DFT results

RbYbSe2 [P63/mmc] | PBEsol | effective mass of electrons 0.48 m_e
high tridymite (SiO2) | r2SCAN | effective mass of electrons 0.60 m_e [expt.: SiO2 (amorphous): electron mass = 0.5 m_e (film, tunnelling effective mass, thermally grown thin oxide, Fowler-Nordheim tunnelling)]
Si4GeSSe9 [Cm] | AK13 | effective mass of electrons 0.78 m_e
GeTiO3 [P4mm, tetragonal] | HSEsol | effective mass of electrons 0.40 m_e
Na2InGaTe4 [I-42m] | PBEsol | effective mass of electrons 0.12 m_e
CBr4 [I-42m], at 3 GPa | rVV10 | effective mass of electrons 0.87 m_e
AgGa4AlSe8 [P-42m, tetragonal] | HSE06 | effective mass of electrons 0.18 m_e
ordered MgS0.2Se0.2Te0.6 [R3m, rhombohedral], under uniaxial strain of -2.4% in the [1-100] direction | r2SCAN | effective mass of electrons 0.24 m_e
Rh4As4Te3Se [R3] | PBEsol | effective mass of electrons 0.39 m_e
C2H3N [P21/c, monoclinic], at 3 GPa | rVV10 | effective mass of electrons 1.56 m_e
BiSb5Se6Te3 [P3m1, trigonal] | r2SCAN+D3(BJ) | effective mass of electrons 0.12 m_e
SrSnSb2O8 [C2/m, monoclinic] | r2SCAN | effective mass of electrons 0.37 m_e
3R-MoS2 [R3m], +2.25% shear strain between [11-20] and [0001] | TASK (remark: doubtful) | effective mass of electrons 0.63 m_e [expt.: MoS2 (P63/mmc): electron mass = 0.85 m_e (approximate, electron-doped surface layer, density of order 1e13 cm-2, ARPES)]
MgTiO3 [P4mm, tetragonal] | PBEsol (remark: doubtful) | effective mass of electrons 0.94 m_e
Na2YBiTe4 [P2/m, monoclinic] | vdW-DF-C09 | effective mass of electrons 0.19 m_e
C2As2F12N2Te4 [P21/c], at 2 GPa | rev-vdW-DF2 | effective mass of electrons 1.41 m_e
SiS2 [I4/mcm, tetragonal], lattice fixed to that of SiSe2 | r2SCAN+D3(BJ) | effective mass of electrons 0.69 m_e
pyrite-type SiN2, +1.2% (001) biaxial strain | SCAN+rVV10 | effective mass of electrons 0.62 m_e
BaSr3S4 [P4/mmm] | LDA (remark: doubtful) | effective mass of electrons 0.42 m_e
C2H6Hg [P21/c, monoclinic], at 2 GPa | LDA (remark: doubtful) | effective mass of electrons 1.47 m_e
LiGeP [R3m, rhombohedral] | HSE06 | effective mass of electrons 0.30 m_e
Ba2CdN2 [I4/mmm, tetragonal], under uniaxial strain of +1% in the [110] direction | GLLB-SC (remark: doubtful) | effective mass of electrons 0.66 m_e
Cs4RbCuSb2 [R-3m, rhombohedral] | LDA | effective mass of electrons 0.16 m_e
chalcopyrite CuGaS2, -3% strain along [110], no Poisson relaxation | GLLB-SC | effective mass of electrons 0.19 m_e [expt.: unstrained CuGaS2 (I-42d): electron mass = 0.13 m_e (phase-shift-difference)]